First-principles data

Task: estimate the hybrid DFT (HSE06) result for substitutional Mg on the Zr site in monoclinic zirconia (P2₁/c) (q = -2).
Answer: d(Mg–O) to the closest O atom 2.02 Å, radial force constant of the shortest Mg–O pair 2.9 eV/Å², d(Mg–O) for the 2nd closest O atom 2.10 Å, bond-stretching force constant between magnesium and its 2nd closest oxygen atom 1.1 eV/Å², separation between magnesium and its 3rd closest neighbouring oxygen atom 2.16 Å and Mg–O bond-stretching force constant k (3rd closest O atom) 0.3 eV/Å²

Task: estimate the hybrid DFT (HSE06) result for substitutional Mg on the Hf site in baddeleyite-type hafnium oxide (q = -2).
Answer: interatomic distance r(Mg–O) to the 4th closest O atom 2.18 Å, Mg–O stretching force constant for the 4th nearest O atom -0.2 eV/Å², interatomic distance r(Mg–O) to the 5th closest O atom 2.25 Å, Mg–O stretching force constant for the 5th nearest O atom -1.2 eV/Å², interatomic distance r(Mg–O) to the 6th closest O atom 2.26 Å and Mg–O stretching force constant for the 6th nearest O atom -0.9 eV/Å²

Q: What does hybrid DFT (HSE06) give for Mg in an interstitial position in indium gallium zinc oxide (R3m) (ordered model, q = +2)?
A: The d(Mg–O) to the closest O atom is 2.03 Å, the radial force constant of the shortest Mg–O pair is 3.5 eV/Å², the Mg–O distance (2nd to 3rd nearest O atoms) is 2.04 Å, the Mg–O stretching force constant for the 2nd to 3rd nearest O atoms is 3.2 eV/Å², the 4th to 6th shortest Mg–O interatomic distance is 2.28 Å and the k_stretch(Mg–O) for the 4th–6th nearest O is -0.9 eV/Å².